tetragonal InAl₄Sb₅ (I-4m2), (001) in-plane biaxial strain of -0.8%; PET-OMAD-S (machine-learned potential); total energy per atom referenced to zero strain 0.892 meV atom⁻¹; mean in-plane normal stress in the tension-positive convention -0.589 GPa
trigonal In₃Ga₂AlN₆ (P3m1); r²SCAN (remark: without LO-TO splitting); top zone-centre optical mode 786 cm-1
cubic Ta₃As (Pm-3n); HSEsol; electronic density of states near the Fermi level (within about 0.2 eV) 0.305 states/eV per atom; G_VRH 104.5 GPa; VRH-averaged elastic modulus E 270.2 GPa; elastic constant C11 407.6 GPa; elastic constant C12 121.3 GPa; elastic constant C44 84.55 GPa
trigonal HgAlSCl (P3m1); LDA (remark: without LO-TO splitting); top zone-centre optical mode 592 cm-1
hexagonal YAgSi (P-6m2); SevenNet-l3i5 (machine-learned potential) (remark: without LO-TO splitting); top zone-centre optical mode 248 cm-1
orthorhombic TaSi (Cmcm); r²SCAN; electronic density of states near the Fermi level (within about 0.2 eV) 0.477 states/eV per atom; Fermi velocity averaged over the Fermi surface 5.877 10⁵ m/s
orthorhombic SnGeO₄ (Cmmm); SevenNet-0 (machine-learned potential); lowest optical phonon frequency at Γ (imaginary shown as negative) 133.0 cm-1
PbGe4SiN8 (R3m); GW (G₀W₀@r2SCAN); calculated band-gap energy 2.05 eV